With RPBE//rev-vdW-DF2, we obtain for Si2H6 adsorbed on Si-terminated C54-TiSi2(111) precovered with 3.9 (Cp) per nm² (1.82 nm² of surface per periodic cell) (remark: the layer has a lower arrangement that the search missed; a rough estimate, and no saddle) an energy cost of forcing the molecule through the layer, with respect to the gas of 1.96 eV.
With optB88-vdW//rev-vdW-DF2, we obtain for MoBr<sub>4</sub> adsorbate on tetragonal MoSi<sub>2</sub>(112) (Si termination) precovered with CH<sub>3</sub> at 6.5 nm⁻² (1.24 nm² of surface per periodic cell) (remark: the layer has a lower arrangement that the search missed; may include a further rebuilding of the surface; a rough estimate, and no saddle; the path's top lies elsewhere) an energy cost of forcing the molecule through the layer, with respect to the gas of 0.33 eV.
With RPBE//rev-vdW-DF2, we obtain for Al(CH3CH(CH2)CH3)3 adsorbed on Al-terminated θ-CuAl2(001) precovered with 7.1 Cl per nm² (1.83 nm² cell) (remark: a rough estimate, and no saddle; the path's top lies elsewhere) an energy cost of forcing the molecule through the layer, with respect to the gas of 3.55 eV.
Calculations on IrCl(CO)<sub>3</sub> on IrSi(011) (axes b < a < c), Si termination, precovered with 7.6 I per nm² (1.57 nm² of surface per periodic cell) with rev-vdW-DF2 (remark: a rough estimate, and no saddle) yield an energy cost of forcing the molecule through the layer, with respect to the gas of 1.67 eV.
With optB88-vdW//rev-vdW-DF2, we obtain for Ru(EtCp)(dmpd) adsorbed on Ru(10-15) precovered with 5.9 NH per nm² (1.69 nm² cell, dmpd: 2,4-dimethylpentadienyl) (remark: the search may have missed a lower arrangement of the layer; a rough estimate, and no saddle; the path's top lies elsewhere) an energy cost of forcing the molecule through the layer, with respect to the gas of 0.72 eV.
With r2SCAN+rVV10//rev-vdW-DF2, we obtain for SiH<sub>3</sub>N(CH<sub>3</sub>)<sub>2</sub> adsorbed on Si-terminated NbSi<sub>2</sub>(10-12) precovered with 6.5 Br per nm² (1.53 nm² of surface per periodic cell) (remark: a rough estimate, and no saddle; the path's top lies elsewhere) an energy cost of forcing the molecule through the layer, with respect to the gas of 0.55 eV.
With optB88-vdW//rev-vdW-DF2, we obtain for TiCl4 adsorbed on Al-terminated Al3Ti(110) precovered with 3.6 CH3CH(CH2)CH3 per nm² (1.4 nm² cell) (remark: a rough estimate, and no saddle) an energy cost of forcing the molecule through the layer, with respect to the gas of 0.27 eV.